DFT results

crystal; symmetry; case; method; remark; computed Eg [eV]
InAlAsSb; P3m1; (11-20) surface, 13.0 Å film; LDA; -; 0.73
Ga3In3As4PSb; Pm; -; HSE03; doubtful: the step to a band edge, which was taken from another method's bands, may not hold here; 0.00
SnGeSeTe; Pm; nanosheet, 2 layers; PBE0@PBE; -; 1.10
In3AlHg2Se8; C2; -; HSE06@PBE; -; 1.56
germanane (germanium monohydride); P-3m1; nanosheet, 2 layers; PBE0@PBE; -; 2.60
Au2O3 (gold(III) oxide); Fdd2; (0 1 0) slab, 6.4 Å film; HSE06@PBE; doubtful: the step to a band edge, which was taken from another method's bands, may not hold here; 0.90
BiSb (bismuth antimonide); P2/m; (0 0 1) slab, 19.2 Å film; HSE06; -; 0.00
Ni7Co2Fe3; P2/m; -; r2SCAN; -; 0.00